Mo1 Ta1(100) slab in P4/nmm, tetragonal, thickness t = 8.0 Å by DFT-PBEsol -> density of states N(E) averaged over approximately E_F ± 0.2 eV 1.043 states/eV per atom
C1 La5 S4(110) slab in I4/m, tetragonal, thickness t = 6.4 Å by r2SCAN+SOC -> density of states N(E) averaged over approximately E_F ± 0.2 eV 0.514 states/eV per atom